Simulation summary

HSE06 (partly with r2SCAN force constants) + T-matrix and Boltzmann transport run on wurtzite AlN (space group P6₃mc, No. 186), Ge atom occupying an Al lattice site, q = -1, defect density 1×10²⁰ cm⁻³, without phonon-carrier scattering, orientational average (remark: the same calculation in r2SCAN missed its lab check on dopants that give free carriers; the defect's scattering is probably a little low) finished: lattice thermal conductivity (LTC) at T = 200 K = 138 W/(m·K), lattice thermal conductivity (LTC) at T = 400 K = 87.2 W/(m·K), lattice thermal conductivity (LTC) at T = 600 K = 66.0 W/(m·K)
r2SCAN + T-matrix and Boltzmann transport run on ZnInGaO₄ (space group R3m, No. 160), Be atom occupying an In lattice site, 1×10²⁰ cm⁻³ of off-center beryllium in the -1 charge state, ordered host model, no scattering by free electrons or holes, mean over crystal directions (remark: this method missed its lab check on dopants that give free carriers; the defect's scattering is probably a little low; the real, disordered material conducts heat much less well) finished: lattice thermal conductivity (LTC) at T = 200 K = 32.9 W/(m·K), lattice thermal conductivity (LTC) at T = 400 K = 14.9 W/(m·K), lattice thermal conductivity (LTC) at T = 600 K = 9.83 W/(m·K)
r2SCAN + T-matrix and Boltzmann transport run on 4H-SiC (space group P6₃mc, No. 186), I atom occupying a C lattice site, 4H polytype, C(h) site, q = +3, no phonon-carrier scattering, defect concentration 1×10²⁰ cm⁻³, directionally averaged (remark: this method missed its lab check on dopants that give free carriers; the defect's scattering is probably a little low) finished: lattice thermal conductivity (LTC) at T = 200 K = 203 W/(m·K), lattice thermal conductivity (LTC) at T = 400 K = 108 W/(m·K), lattice thermal conductivity (LTC) at T = 600 K = 78.3 W/(m·K)
r2SCAN + T-matrix and Boltzmann transport run on zincblende BAs, F atom occupying an As lattice site, 1E20 defects/cm3, defect charge +1 e, 1 unpaired e⁻, F relaxed away from the ideal site, free-carrier scattering not included (remark: this method missed its lab check on dopants that give free carriers; leaves out scattering by the defect's spin or reorientation) finished: lattice thermal conductivity (LTC) at T = 200 K = 124 W/(m·K), lattice thermal conductivity (LTC) at T = 400 K = 77.0 W/(m·K), lattice thermal conductivity (LTC) at T = 600 K = 61.9 W/(m·K)